| formula | symmetry | case | theory | result | expt. |
|---|---|---|---|---|---|
| ordered In0.5Al0.5N | P3m1 | biaxial ε∥ = +2%, (11-20) plane | HSE06@PBE | calculated Eg^dir 1.756 eV | In0.5Al0.5N (alloy, wurtzite, P63mc): optical gap 2.56 eV (film, sputtered on sapphire, degenerate n-type 10^20-10^21 cm-3, Burstein-Moss shifted) |
| GaPSe4 | I-4 | biaxial ε∥ = -1.2%, (001) plane | GLLB-SC | directionally averaged hole effective mass (harmonic mean) 0.769 m₀ | - |
| BiVO4 | P-4m2 | - | PET-OMAD-S (machine-learned potential) | lowest optical-branch frequency at the BZ center (negative for an imaginary mode) -260.1 cm⁻¹ | - |
| RbNaHI | P4mm | +2% [001] uniaxial strain | PBE | calculated Eg^dir 3.612 eV | - |